{"formula": "FeB2", "sg": "Pnma", "case": "element: Fe", "xc": "r2SCAN", "⁵⁷Fe IS range over all sites [mm/s]": 0.00, "⁵⁷Fe quadrupole splitting [mm/s]": 0.29}